Simulation summary

According to DFT (r2SCAN), ScHf3N2 [P-3m1] has an elastic shear modulus of 73 GPa and a Young modulus of 190 GPa.